DFT results

Compound & Symmetry & System & Method & Binding energy from the valence band top [eV] & Binding energy shift [eV] & Initial state part of the shift [eV] & Screening part of the shift [eV] \\
\hline
orthorhombic GaLaO3 & Pnma & Ga 2p level, reference: gallium, in space group 64 & r²SCAN & 1115.02 & -1.38 & -3.37 & 1.98 \\